DFT results

PBEsol gives zirconium diffusion in the Cu lattice (remark: the same calculation in r2SCAN missed its lab check) a Q_d, including any defect formation of 1.67 eV.
BEEF-vdW on rev-vdW-DF2 geometries gives an ordered monolayer of the amine C10H6F17N (R-NH2 → RNH2*, R = 1H,1H,2H,2H-perfluorodecyl) on bare (001)-oriented monoclinic ZrO2 surface (Γ = 1.86 molecules nm⁻², 1/cell) (remark: this kind of calculation missed its lab check; such changes were mostly too negative; the surface may rebuild to a lower form) a coating-induced vacuum level shift without band bending of -0.53 eV.
r2SCAN predicts that a substitutional gallium atom in hafnium (Hf) [P6_3/mmc] has a local magnetic moment on Ga of 0 μB, a V_rel of -8.2 Å3 and a d_min(Ga-Hf) of 3.07 Å.
B3LYP-D4/C-PCM predicts that transition state 2 of the Ge(OH)3-OGe(OH)3 + OH⁻ reaction in aqueous solution (Ge–O scission, cluster model of GeO2) (1 further explicit water, etchant at 1 mol/L, associative path; at this point: Ge-O breaks) has a germanium–oxygen separation along the bond to the leaving group of 2.601 Å and a magnitude of the imaginary frequency ν‡ of 99 cm⁻¹.
HSE06 on r2SCAN geometries gives an O atom (bonded to 2 In and 1 Ga; to 3 In and 1 Ga without the defect; 1.53 Å from the defect) at interstitial H (charge +1; as a hydroxyl; nearest metals Ga at 2.3 Å, In at 2.4 Å, In at 2.6 Å, Ga at 2.7 Å and In at 2.9 Å) in amorphous In-Ga mixed oxide with a molar In-to-Ga ratio of 1:2 (remark: such values missed their lab check; a learned potential made the glass) an electric quadrupole coupling constant C_Q of the O-17 nucleus of 3.91 MHz.
HSE06 on r2SCAN geometries predicts that a Zn atom (bonded to 5 O; to 4 O without the defect; 3.53 Å from the defect) at an O vacancy holding one H (charge +1; as H on metal; the missing O was bonded to 2 Ga and 1 Zn; nearest metals Ga at 1.8 Å, Zn at 2.0 Å, Ga at 2.8 Å, Zn at 3.3 Å and Ga at 3.5 Å) in a-InGaZnO (In:Ga:Zn = 1:3:2) (remark: such values missed their lab check; a learned potential made the glass; includes a lasting rearrangement of the glass) has a C_Q (e²qQ/h) of ⁶⁷Zn of -17.7 MHz.
HSE06 on r2SCAN geometries gives an O atom (bonded to 3 Ga; 2.84 Å from the defect) at an O vacancy holding two H (charge +2; as one H on metal and a hydroxyl; the missing O was bonded to 1 In, 1 Ga and 2 Zn; nearest metals Zn at 1.9 Å, Zn at 2.0 Å, Ga at 2.2 Å, In at 2.4 Å and Ga at 3.5 Å) in a-InGaZnO (In:Ga:Zn = 1:4:1) (remark: such values missed their lab check; a learned potential made the glass; the structure isn't a minimum in HSE06) an electric quadrupole coupling constant C_Q of the O-17 nucleus of 5.38 MHz.
LAK on r2SCAN geometries predicts that a Ga atom (bonded to 4 O at 1.78 to 1.88 Å) in amorphous In-Ga oxide (In:Ga = 1:5) (defect-free, quenched sample 6) (remark: such values missed their lab check; a learned potential made the glass) has a C_Q(⁷¹Ga) of -15.9 MHz.
DD-PBE0 on HSE06 geometries gives a complex of boron incorporated on the silicon sublattice and antisite nitrogen on the oxygen sublattice in disilicon dinitride oxide (Si2N2O) [Cmc2_1] (0 charge state, S = 1, near-C1 symmetry) a summed spin population Σρ(B) of -0.03 electrons, a summed spin population Σρ(N) of 1.99 electrons, a summed spin population Σρ(O) of 0.02 electrons and a summed spin population Σρ(Si) of 0.02 electrons.
HSE06 gives an As vacancy with added H near the interface of Al2O3 on cation-terminated In0.5Ga0.5As(001) (2.0 Å into the In0.5Ga0.5As from interface 1, the upper cation-terminated (001) face of In0.5Ga0.5As against Al2O3) (remark: one site in one model; includes a wider rearrangement of the stack; not checked against measurements) an energy to release H into an interstitial site 7.3 Å into In0.5Ga0.5As, Fermi level mid-gap in In0.5Ga0.5As of 0.72 eV and an E_bind(H) w.r.t. H_i 7.3 Å into In0.5Ga0.5As, positive if bound, E_F at CBM(In0.5Ga0.5As) of 1.24 eV.
HSE06 ΔSCF on r2SCAN+rVV10 geometries predicts that a Ru atom (in C8H10O2Ru; bonded to 6 C, and to O of the surface) of the adsorbed product of the step Ru(dmbd)(CO)3 → Ru(dmbd)(CO)2* + CO (dmbd = 2,3-dimethylbutadiene) on hydroxylated monoclinic HfO2(-111), with 2.3 terminal OH and 2.3 bridging OH per nm² (coverage 0.76 per nm²) (remark: not checked against measurements; the product may have lower forms; less sure for a transition metal in a compound) has a core-level Ru 3d5/2 binding-energy shift (relative to Ru bonded to 7 C in gaseous Ru(dmbd)(CO)3) of -1.02 eV.
r2SCAN predicts that Ag at the Σ3 (112)[1-10] symmetric tilt grain boundary in bcc W (one solute atom per 0.74 nm²) (remark: not checked against measurements) has a free surface segregation energy E_seg (bulk W substitutional reference, most stable site on either fracture surface, exothermic negative) of -2.91 eV.
HSE06 predicts that Al on Si's site next to interstitial F in alpha-quartz SiO2 [P3221] (net spin 1 μB at charge +1 and 0 μB at charge 0) (remark: the same atoms are lower as another defect) has a ΔQ (+1/0) of 2.44 amu^½ Å and a largest single-atom relaxation between charge states +1 and 0 of 0.25 Å.
HSE06 on r2SCAN geometries predicts that an O atom (bonded to 1 In and 3 Zn; 3.07 Å from the defect) at an O vacancy (charge 0; the missing O was bonded to 2 In and 2 Zn; nearest metals In at 1.7 Å, Zn at 1.9 Å, Zn at 2.1 Å, In at 2.9 Å and Zn at 3.2 Å) in amorphous In-Zn oxide (In:Zn = 1:5) (remark: such values missed their lab check; a learned potential made the glass; it may ionize in a larger cell) has an electric quadrupole coupling constant C_Q of the O-17 nucleus of -1.75 MHz.
r2SCAN gives a Ti atom (bonded to 5 N at 1.93 to 2.16 Å and 1 F at 2.45 Å; bonded to the added F; 2.2 Å into the electrode from the electrode's outer plane) at interstitial F (2.4 Å into the electrode from the electrode's outer plane) in a stack of monoclinic ZrO2(010) slab contacted on both sides by TiN(001), with a surplus of 5.5 O atoms nm⁻² (remark: one small model of the interface; includes a wider rearrangement of the stack; atoms move off their sites) a ground-state Bader charge of Ti of 1.87 e.
r2SCAN+rVV10//rev-vdW-DF2 gives Cu(dmap) adsorbed on Al-terminated θ-CuAl2(001) precovered with 10.9 O per nm² (1.83 nm² cell, dmap: 1-dimethylamino-2-propoxide) (remark: the same calculation in rev-vdW-DF2 missed its lab check on clean surfaces; the surface itself rearranges; the layer rearranges into a lower form than its reference) an E_form (ref. Cu(s), CH4(g), H2O(g), NH3(g), H2(g)) of 3.10 eV.
HSE06 ΔSCF on r2SCAN+rVV10 geometries gives a surface N atom (bonded to 2 H and 2 Si; donating an H bond to Cl, donating 2 H bonds to O; 1.3 Å below the adsorbate-free surface's top heavy atom) beside intact adsorbed TaCl5 on β-Si3N4(0001) with 6.0 OH and 6.0 NH per nm² (coverage 0.67 per nm²) (remark: its lab check passed, but had no case like this; the surface is metastable, as it has a lower form; a bond of the surface opens) a N 1s core ionization energy (relative to the vacuum level of the surface with no adsorbate, calibrated using one experimental peak) of 405.83 eV and a N 1s CLS relative to the substrate component of 2.93 eV.
RPBE predicts that diffusion of the interstitial B along the (110) twin boundary in MnP-type NiSi (remark: not checked against measurements; the defect's lowest form includes an antisite, and might come apart; some host atoms leave their sites in the lowest form) has a segregation energy of the defect from the NiSi lattice interior (negative = trapped at the boundary) of -0.42 eV.
DD-RSH-CAM gives lithium incorporated on the aluminum sublattice in luzonite-type Ga0.75Al0.25As (alloy with an ordered atomic arrangement) (remark: not converged with the cell's size) a full width at half maximum of the emission band at 300 K for electron capture at charge -1 of 0.26 eV.
HSE06-D3(BJ)//r2SCAN+rVV10 gives the reaction CH3Cl(g) → CH3* + Cl* (dissociative adsorption) at two neighbouring atoms of a step's edge (bare C and bare C) on stepped (0001) surface of 4H-SiC (bilayer step height), all other surface sites capped by H (in-plane supercell area 2.62 nm²) (remark: r2SCAN+rVV10 missed its lab check on barriers; a higher saddle may lie on the way; a spin crossing wasn't calculated) an activation energy from the adsorbed state of 1.37 eV, a transition state energy with respect to the isolated reactants of 1.05 eV, a reverse barrier of 4.04 eV and an overall barrier height, largest energy difference between any state and a later, higher one of 1.37 eV.
r2SCAN on r2SCAN+rVV10 geometries gives a C atom (in C2F3O2; bonded to 2 O and C) of reacted CF3COOH (split into C2F3O2 (on Cu) and H (on O)) on bare, unpassivated (111) Cu2O (surface coverage 0.81 nm⁻²) (remark: another termination may be more stable; the surface is metastable, as it has a lower form; includes a rearrangement of the slab; other products may be lower) a ground-state Bader charge of C of 1.77 e.
r2SCAN+rVV10 gives a surface Ta atom (bonded to H and 10 Ta; level with the adsorbate-free surface's top heavy atom; one of 2 alike) beside reacted SiH(NMe2)3 (split into C6H18N3Si (on Ta) and H (on Ta)) on clean (110) surface of tantalum (surface coverage 0.81 nm⁻²) (remark: other products may be lower) a length of the Ta–H bond of 2.03 Å, a length of the shortest tantalum–tantalum bond of 2.78 Å and a longest Ta–Ta bond of 3.32 Å.
PW6B95-D3(BJ)//ωB97X-D3(BJ) predicts that HfH2F2 + AlH3 → HfH3F + AlH2F (gas-phase ligand exchange) (remark: not checked against measurements) has a reaction enthalpy ΔH_r (298 K) of 55.0 kJ/mol.
PBE0-D3(BJ)/SMD//B3LYP-D4 predicts that Hf–N bond scission in Hf(OH)3-NHHf(OH)3 (oxidized Hf nitride surface cluster) by aqueous HF in the presence of H3O⁺ (via initial addition of the incoming ligand to the metal, 1 M etchant as a preformed complex, 3 added explicit waters) (remark: this method missed its lab check; the change with temperature is unreliable; the metal has fewer neighbors than in many solids, so may react far more easily than its film; the metal may hold too few waters; ωB97M-V's barriers on metals are below measured ones; forms with a further bridge, which can be much lower, were left out) has a log10 of the pseudo-first-order Eyring rate constant per bond in s⁻¹ at 80 °C and 1 mol/L preassociated etchant of 3.3.
DD-r2SCAN predicts that a complex of magnesium incorporated on the hafnium sublattice and the oxygen vacancy in ordered Hf0.5Zr0.5O2 [Pc] (at an O site coordinated by 2 Hf and 1 Zr (mean distance 2.11 Å), magnetic moment 1 μB in charge state -1 and 0 μB in charge state -2, metastable configuration in charge state -2) (remark: the host also self-traps holes; such values missed their lab check) has an emission FWHM at 0 K for hole capture in charge state -2 of 0.51 eV.
r2SCAN+rVV10 predicts that the reaction O-Sn(tBu)(NMe2)2* + H2O → O-Sn(tBu)(NMe2)(OH)* + HNMe2 (co-reactant's ligand exchange; following O-H* + Sn(tBu)(NMe2)3 → O-Sn(tBu)(NMe2)2* + HNMe2; the grafted Sn is bonded to one O and one OH of the surface) on hydroxylated β-Ga2O3(010) surface (5.8 terminal OH nm⁻², 5.8 bridging OH nm⁻²) (in-plane supercell area 1.37 nm²) has a d(Sn–O) at the TS (bond formed) of 2.26 Å, a d(H–O) at the TS (bond formed) of 1.19 Å, a d(H–N) at the TS (bond formed) of 1.34 Å, a R(O-H) in the transition-state geometry, shorter of the two bonds broken of 1.16 Å, a TS bond length of the longer of the two O–H bonds that are cleaved of 1.21 Å and a transition-state interatomic distance of the Sn–N bond broken in the reaction of 2.15 Å.
r2SCAN ΔSCF gives a Ga atom (neighbours O at 1.83, 1.91 and 1.92 Å; H at 1.53 Å; nearest metal Ga at 3.16 Å; 1.53 Å from the defect) at an O vacancy with one H 4.1 Å away (charge -1; as H on metal; the missing O was bonded to 1 In and 2 Ga; the metals nearest to the vacant site are In at 1.6 Å, In at 1.6 Å, In at 2.9 Å, In at 3.2 Å and Ga at 3.5 Å) in amorphous In-Ga oxide (In:Ga = 2:1) (remark: not checked against measurements; a learned potential made the glass; metals trap two of the electrons, and in HSE06 such forms are almost never as stable as charge +1; without the cell's charged background, about 0.2 eV higher per unit of positive charge) a gallium 2p core-level binding energy minus its mean value in the film without defects of -0.35 eV.
rev-vdW-DF2 predicts that loss of one H atom from adsorbed CH3CH2CH3 to the surface, forming CH3CHCH3* and H*, on Al-terminated Ni2Al3(10-11) has a stretched C-H bond length in the TS geometry (bond breaking) of 1.53 Å, an abs(ν_imag) at the TS, rigid slab of 1204 cm⁻¹, a net adsorbate charge at the transition state from Bader analysis of -0.80 e and a ZPE(TS) − ZPE(reactant state) of -0.18 eV.
RPBE ΔSCF on r2SCAN+rVV10 geometries gives a C atom (bonded to 3 H and Al) of intact adsorbed AlMe2(OiPr) on clean (111) surface of iridium (surface coverage 0.98 nm⁻²) (remark: not checked against measurements; partly dissociated, with a bond stretched by over 18%) a core-level C 1s binding-energy shift (relative to C bonded to 3 H and Al in gaseous AlMe2(OiPr), 1.95 Å from its heavy neighbour, after adding the adsorbate-free surface's work function) of -1.06 eV.
r2SCAN ΔSCF on r2SCAN+rVV10 geometries gives a Cl atom (in Cl2OW; bonded to W) of reacted WOCl4 (split into Cl2OW (on Co and Si), Cl (on Si) and Cl (on Co and Si)) on clean CoSi2(111) surface with Si–Co–Si trilayer termination (surface coverage 0.91 nm⁻²) (remark: its lab check passed, but had no case like this; other products may be lower) a binding energy of the Cl 2p3/2 photoemission line (zero at the Fermi level, calibrated using one measured line) of 197.87 eV.
r2SCAN on HSE06 geometries gives a complex of arsenic incorporated on the nitrogen sublattice and cadmium incorporated on the gallium sublattice in gallium nitride (GaN) (charge 0, spin 1/2, about Cs symmetry, nucleus: As with 3 Ga at 2.27 to 2.28 Å and 1 Cd at 2.47 Å, part of the defect and with the most spin) (remark: the isotropic part lacks core polarization; in a test radical the isotropic part was over 25% off the all-electron value) a ⁷⁵As isotropic hyperfine coupling constant a_iso of 46.0 MHz and an axial hyperfine interaction parameter b for ⁷⁵As (where A∥ = a + 2b) of 183 MHz.
r2SCAN gives rhodium diffusion by exchange with a vacancy in AlOs [Pm-3m] (substitutional on the Al site, paired with V_Al) (remark: in the lowest pair an atom of Os has filled the Al vacancy and left its own site empty) a net atomic charge of Rh from Bader analysis, lowest-energy state of -0.23 e, a magnetic moment of Rh in the lowest-energy state of 0 μB, a relaxation volume Ω_rel of the lowest-energy state of -1.0 Å3, a minimum Rh-Os distance in the ground state of 2.57 Å and a minimum Rh-Al distance in the ground state of 2.82 Å.